Calculated properties

According to r2SCAN, the (001) surface plane of SrLa₂O₄ in Pnma has a surface energy σ of 0.68 J m⁻².
At the r2SCAN level, the (310) surface plane of Co₃P in I4̄ shows a surface energy σ of 1.88 J m⁻².